{"formula": "gas-phase reaction HfCl4(OMe2) → HfCl4 + Me2O", "xc": "a collision-limit estimate on r2SCAN-D4//PBE0-D3(BJ)", "remark": "not checked against measurements", "log10 of an upper bound on the high-pressure rate constant in s⁻¹ at 200 °C": 10.4, "log10 of an upper bound on the high-pressure rate constant in s⁻¹ at 300 °C": 11.7, "log10 of an upper bound on the high-pressure rate constant in s⁻¹ at 400 °C": 12.5}
{"formula": "adsorbate-free Rh(111)", "case": "Cl atom (in Cl5W; bonded to W) of reacted WCl6 (split into Cl5W (on Rh) and Cl (on Rh)), coverage = 1.01/nm2", "xc": "r2SCAN ΔSCF on r2SCAN+rVV10 geometries", "remark": "not checked against measurements; other products may be lower", "Cl 2p3/2 CLS in the initial-state approximation, relative to Cl bonded to W in gas-phase WCl6, after addition of the adsorbate-free slab's work function [eV]": -1.16}
{"formula": "B on Si's site near the interface of SiO2 on Si(001)", "case": "3.7 Å on the silicon side of interface no. 1", "xc": "TASK", "remark": "one site in one model; shallow levels aren't counted", "stable defect charge state q from VBM to CBM of Si [e]": -1}
{"formula": "cubic molybdenum", "sg": "Im-3m", "case": "[111] tensile test at a constant confining pressure of 8 GPa, other stresses relaxed, stress and strain measured from the hydrostatically compressed state", "xc": "DFT-PBEsol", "true stress at 15% tensile strain [GPa]": 28.6, "true stress at 17.5% tensile strain [GPa]": 31.5, "true stress at 20% tensile strain [GPa]": 33.9, "true stress at 22.5% tensile strain [GPa]": 35.4, "true stress at 25% tensile strain [GPa]": 34.5}
{"formula": "wurtzite AlN with Sc on 8.33% of the cation sites", "case": "(0001) film at +2% biaxial strain, one quasi-random Al44Sc4N48 cell, single domain", "xc": "DFT-PBEsol", "remark": "not checked against measurements", "stiffness tensor element c11 [GPa]": 323, "stiffness tensor element c12 [GPa]": 117, "stiffness tensor element c13 [GPa]": 114, "stiffness tensor element c33 [GPa]": 246, "stiffness tensor element c44 [GPa]": 115}
{"formula": "elementary step SiHOCH3* + * → SiOCH3* + H* on TaSi2(10-12) with Si termination", "xc": "rev-vdW-DF2", "remark": "this method missed its lab check; the surface itself rearranges", "forward activation barrier from the adsorbed reactant [eV]": 0.11}
{"formula": "anatase-type TiO2 with a clean exposed (101) plane", "case": "ordered monolayer of the carboxylic acid C7H6O2 (R-COOH → RCOO* + H*, R = phenyl, H* on a surface anion)", "xc": "BEEF-vdW on rev-vdW-DF2 geometries", "remark": "this kind of calculation missed its lab check; at one density or more, protons moved, so the layer isn't quite the equation's product", "most stable coverage by energy per molecule (among 2.58, 3.45 and 5.17) [molecules/nm²]": 3.45}
{"formula": "H-elimination step cyclo[CH2CH2CH2CHCH]* → cyclo[CH2CH2CHCHCH]* + H* on an Ni(111) slab", "xc": "harmonic transition-state theory on RPBE//rev-vdW-DF2", "remark": "the reactant is unbound in this method, so this means little", "log10 k_f(200 °C) in s⁻¹": 8.6, "log10 k_f(300 °C) in s⁻¹": 9.4, "log10 k_f(400 °C) in s⁻¹": 9.9}
{"formula": "Ga2O3 in the amorphous state", "case": "reaction Ga-O + H2O → Ga-OH + H-O of one molecule with one Ga-O bond, one bond chosen as representative, 1.84 Å long, coordination 5 O at the attacked Ga and 3 Ga at the leaving O, angles to the bond at that O 99° and 129°", "xc": "rev-vdW-DF2 on r2SCAN+rVV10 geometries", "remark": "barely checked against measurements; a learned potential made the glass; other bonds change too; probably about 0.2 eV too low, to judge by coupled cluster on molecules; the search is unsure in glasses with a metal; includes the molecule's move from another atom, where it may react more easily; the attacked bond doesn't fully break", "activation barrier ΔE‡ referenced to the molecule's most stable precursor state at the bond [eV]": 1.90}
{"formula": "hydrogen-passivated Si(100)-2×1 surface with a single H on every dimer atom", "case": "F atom (in F2Si; bonded to Si; one of 2 alike) of reacted SiF2 (inserted into a surface Si-Si bond), coverage = 0.85/nm2", "xc": "HSE06 ΔSCF on r2SCAN+rVV10 geometries", "remark": "not checked against measurements; other products may be lower", "F 1s XPS chemical shift referenced to the F atom bonded to Si in the free SiF2 molecule [eV]": -2.44}
{"formula": "fluorine-covered α-cristobalite SiO2(101) at 4.9 F atoms/nm²", "case": "etch step (*O)SiF3 + COF2(g) → *OCOF + SiF4(g) (COF2 breaking the last Si-O back bond; once the site has reacted with 2 HF), 1.63 nm² surface cell", "xc": "r2SCAN+rVV10", "zero-point vibrational energy (ZPVE) correction to the barrier height from the adsorbed state [eV]": 0.00, "transition-state ZPVE relative to that of the separated reactants [eV]": 0.03, "ΔZPE_ads (before reaction) [eV]": 0.03, "zero-point energy correction to the reaction energy from separated reactants to separated products [eV]": 0.00}
{"formula": "the reactant complex of the gas-phase reaction CH3C(O)OH + cyclo[OSiH2OSiH2] → CH3C(O)OSiH2OSiH2OH", "case": "singlet; second reactant: a molecular model of a siloxane ring of two Si; surface modeled: silica", "xc": "PW6B95-D3(BJ)//ωB97X-D3(BJ)", "remark": "not checked against measurements", "enthalpy change from the free reactants at 298 K [kJ/mol]": -54.8}
{"formula": "NiAl(110) (CsCl structure type) covered by a thin melt-quenched SiO2 overlayer", "case": "layer coverage 39 nm⁻², mean over 2 configurations, surface supercell area 93 Å²", "xc": "DFT-r2SCAN", "remark": "not checked against measurements; a learned potential made the layer", "share of surface-reflected electrons that conserve k∥": 0.51, "interband share of electron reflection": 0.10}
{"formula": "interstitial O in a-InGaZnO4 at a reduced density of 5.24 g/cm³", "case": "charge 0, as a peroxide ion, with O bonded to Ga at 1.99 Å, In at 2.21 Å, and O bonded to Zn at 2.07 Å, In at 2.25 Å, Zn at 2.29 Å", "xc": "DFT-r2SCAN", "remark": "a learned potential made the glass", "d(O–O) [Å]": 1.477, "highest harmonic frequency from a partial Hessian of the defect atoms only [cm-1]": 893, "average partial charge of that oxygen from Bader analysis [e]": -0.73}
{"formula": "Te at the Σ5 (310)[001] symmetric tilt grain boundary in fcc Cu", "case": "one solute atom per 0.81 nm²", "xc": "DFT-r2SCAN", "remark": "this method missed its lab check", "E_seg at the most favorable segregation site, relative to a substitutional site in bulk Cu (negative if bound) [eV]": -1.16}
{"formula": "CCHO* dissociation to CCO* + H* at the (10-15) surface of ruthenium", "xc": "harmonic transition-state theory on r2SCAN+rVV10//rev-vdW-DF2", "remark": "the same calculation in rev-vdW-DF2 missed its lab check on barriers", "log10 k_f(200 °C) in s⁻¹": 5.8, "log10 k_f(300 °C) in s⁻¹": 7.1, "log10 k_f(400 °C) in s⁻¹": 8.1, "300 °C reverse rate constant per site at unit coverages, log10(k/s⁻¹)": 6.1}
{"formula": "Si_Sc at the Al3Sc(111)/α-quartz SiO2(0001) coincidence interface with O-terminated SiO2", "case": "energetically preferred site, 0.87 nm² of interface per solute atom, 3:4 surface cells matched at 30°, mismatch strain of 1.7% and 1.7% taken up by SiO2", "xc": "DFT-r2SCAN", "remark": "an idealized interface, with no sites tried inside the SiO2; the partner has distorted; a lower structure may exist", "shortest Si-Al distance from the solute [Å]": 2.42, "shortest Si-Sc distance from the solute [Å]": 2.68, "shortest Si-O distance from the solute [Å]": 3.32, "Voronoi volume of the Si solute [Å3]": 19.4}
{"formula": "GaN (P63mc) with Zn on 2.78% of the Ga sites (1.2×10²¹ cm⁻³)", "case": "periodic array of neutral dopants, at the undoped r2SCAN lattice, no spin-orbit coupling", "xc": "LAK on r2SCAN geometries", "remark": "not checked against measurements", "host-core-aligned shift of the valence band maximum (VBM) with doping [eV]": 0.154, "spectral weight retained by the valence band edge [%]": 80, "fraction of the valence band edge state on zinc [%]": 6.5, "doping-induced conduction band edge shift (aligned at the host cores) [eV]": 0.064, "remaining spectral weight at the bottom of the conduction band [%]": 100, "zinc character of the conduction band edge [%]": 0.7}
{"formula": "substrate-free HfO2 film with a thickness of 6 cation layers, cut parallel to the (001) plane of the polar Pca21 crystal", "case": "polar axis along c, 1×2 supercell (52 Å²) with 2 OH⁻ adsorbed on the positive surface and 2 H⁺ on the negative surface, 1 Mg substituting for Hf and 1 oxygen vacancy, dopants in the outermost cation layer of the negative polar surface", "xc": "LDA on r2SCAN+rVV10 geometries", "remark": "the same calculation in r2SCAN+rVV10 missed its lab check; the doped film is only metastable with the dopants in the middle", "segregation energy from the film's middle (negative if favorable) [eV per Mg]": -1.154}
{"formula": "Ru_4 on TiN(111) whose next N layer is fully replaced by NH", "case": "most stable isomer lying flat on the surface", "xc": "r2SCAN+rVV10", "remark": "an idealized termination; the flat form isn't level", "minimum intra-cluster Ru-Ru bond length [Å]": 2.26, "closest contact with a surface N atom [Å]": 1.96, "net atomic charge summed over the cluster, Bader method [e]": 0.91, "cluster-projected net spin moment, Hirshfeld scheme [μ_B]": 1.1, "cluster–support adhesion energy, E_adh (gas-phase cluster fixed in the adsorbed geometry as reference, positive for binding) [eV]": 4.47}
{"formula": "amorphous In-Ga-Zn oxide (In:Ga:Zn = 3:1:2)", "case": "O atom (bonded to 1 In, 2 Ga and 1 Zn; 3.16 Å from the defect) at an O vacancy holding one H (charge +1; as H on metal; the missing O was bonded to 2 In and 1 Ga; nearest metals In at 2.0 Å, In at 2.4 Å, Ga at 2.4 Å, Ga at 3.2 Å and Zn at 3.5 Å)", "xc": "DFT-r2SCAN", "remark": "such values missed their lab check; a learned potential made the glass", "¹⁷O NMR quadrupolar coupling parameter C_Q [MHz]": -2.67, "quadrupolar asymmetry parameter η_Q": 0.54}
{"formula": "Ta-doped InGaZnO4 (R3m, 6.25% of In sites, 7.7×10²⁰ cm⁻³)", "case": "crystal with separate Ga and Zn layers, neutral dopants in a periodic supercell, undoped r2SCAN lattice parameters, without SOC", "xc": "DFT-r2SCAN", "remark": "the same calculation in HSE06 missed its lab check", "computed change in E_g on adding as many electrons to the undoped host in jellium [eV]": 0.000, "increase in the optical gap ΔE_g,opt (undoped host, equal electron density in jellium) [eV]": 1.447, "optical mass m_opt with the donors replaced by host atoms and jellium at the same free-electron count [m_0]": 0.497, "unscreened plasma energy E_p of the undoped host with an equal conduction-electron density on a uniform positive background [eV]": 2.06}
{"formula": "oxidative addition (OA) saddle point of the gas-phase reaction Mo(CO)5 + H2O → MoH(OH)(CO)5", "case": "on the S = 0 spin surface", "xc": "ωB97X-D3(BJ)", "breaking O–H bond length [Å]": 1.62, "Mayer bond order (MBO) of the O–H bond being broken": 0.21, "interatomic distance R(Mo-O) of the incipient bond [Å]": 2.17, "Mayer bond index for the forming Mo-O bond": 0.65, "interatomic distance R(Mo-H) of the incipient bond [Å]": 1.70, "Mayer bond index for the forming Mo-H bond": 0.53}
{"formula": "lone bismuth adatom on suspended monolayer 1H-WS2 with one W and three of its coordinating S atoms missing, cut from the upper surface", "case": "deposited from above, final relaxed position, 77 atoms in the periodic sheet", "xc": "HSE06+rVV10 on r2SCAN+rVV10 geometries", "top filled electronic level, measured from the vacuum level on the side where the atom sits [eV]": -5.58, "lowest unoccupied molecular orbital (LUMO) energy with respect to the vacuum on the atom's side of the sheet [eV]": -4.84}
{"formula": "wurtzite AlN co-doped with Zn (16.7% of cation sites) and Si (16.7% of cation sites)", "case": "(0001)-oriented film at -2% biaxial strain, single Al32Zn8Si8N48 special quasirandom structure", "xc": "DFT-PBEsol", "remark": "not checked against measurements", "lattice parameter a [Å]": 3.043, "c-axis lattice parameter [Å]": 5.064}
{"formula": "MoF4 adsorbed on Si-terminated Mo5Si3(110)", "xc": "detailed balance with unit sticking on rev-vdW-DF2", "remark": "this method missed its lab check on binding energies", "log10(k_des/s⁻¹) at 200 °C": -7.7, "log10(k_des/s⁻¹) at 300 °C": -3.0, "log10(k_des/s⁻¹) at 400 °C": 0.2}
{"formula": "the Al adatom on Al-terminated CsCl-type NiAl(111)", "case": "ideal cut, lowest-energy termination", "xc": "PBEsol + transition-state theory with r2SCAN vibrations", "remark": "the same calculation in r2SCAN missed its lab check on pure metals' adatoms; this ideal face wouldn't be stable in equilibrium", "common logarithm of the diffusion coefficient of the individual defect in cm²/s at 300 °C": -7.9, "log10 of the surface-layer thickness–diffusivity product for mass transport (δD, cm^3 s^-1), 100 °C, at exact stoichiometry": -24.9, "log10 of the surface-layer thickness–diffusivity product for mass transport (δD, cm^3 s^-1), 300 °C, at exact stoichiometry": -19.4, "log10 of the surface-layer thickness–diffusivity product for mass transport (δD, cm^3 s^-1), 400 °C, at exact stoichiometry": -17.9}
{"formula": "Gd/Nb-codoped HfO2 in the antipolar Pbca phase, 3.12 cation% Gd and 3.12 cation% Nb", "case": "relaxed lattice parameters and positions (zero stress), one Hf30GdNbO64 SQS, no configurational averaging", "xc": "r2SCAN+rVV10", "remark": "not checked against measurements", "E − E_Pca2_1 [meV per formula unit]": -19.8}
{"formula": "Sn-O bond breaking by HF(aq) in SnO2 modeled as a Sn(OH)3-OSn(OH)3 cluster", "case": "microsolvated by 4 extra waters, 1 mol/L etchant, metal binds the entering ligand first", "xc": "ωB97M-V/SMD//B3LYP-D4", "remark": "this method missed its lab check; includes the metal's uptake of water; the metal may hold too few waters; forms with a further bridge, which can be much lower, were left out", "Gibbs free energy of association of the separated reactants into the reactant complex at 25 °C [kJ/mol]": -104.9, "ΔG at 25 °C from the separated reactants to the first transition state (Sn–F bond formation with hydrogen transfer) [kJ/mol]": -66.9, "free energy at 25 °C of the intermediate with the bond unbroken and a new non-aqua ligand on the metal centre, relative to the isolated reactants [kJ/mol]": -131.8, "G(TS2) − G(separated reactants) for the Sn–O bond-breaking step at 25 °C [kJ/mol]": -75.6, "relative Gibbs energy of the post-reaction complex (25 °C, separated reactants as zero) [kJ/mol]": -87.6}
{"formula": "gaseous AsOI⁻", "case": "doublet, anion of: iodooxoarsenic", "xc": "ωB97X-D3(BJ)", "distance between the arsenic and oxygen atoms [Å]": 1.650, "distance between the arsenic and iodine atoms [Å]": 2.740, "I–As–O angle [deg]": 106}
{"formula": "Si0.5Ge0.5(100)(2×1) with two Cl per dimer (one on each atom)", "case": "etch step (*Ge)(*Si)(*SiCl)GeCl + HCl(g) → (*Si)(*SiCl)GeCl2 + *GeH (HCl breaking the Ge-Ge back bond), at the Ge that starts bonded to Cl at 2.16, Si at 2.40, Si at 2.47 and Ge at 2.44 Å, whose 2.44 Å bond breaks, 1.22 nm² cell", "xc": "r2SCAN+rVV10", "remark": "this method missed its lab check on barriers; a lower path may exist; one random arrangement of the alloy", "E_a (from the adsorbed state) [eV]": 1.88, "transition-state energy relative to the separated reactants [eV]": 1.70, "E_a,rev [eV]": 1.16, "overall activation barrier ΔE‡ (largest uphill difference between any state and a subsequent one) [eV]": 1.88}
{"formula": "CH2C(CH2)O* dissociation to CH2C(CH)O* + H* at the (111) surface of iridium", "xc": "rev-vdW-DF2", "remark": "not checked against measurements", "reaction energy relative to isolated adsorbed species, without coadsorbate interactions [eV]": 0.57}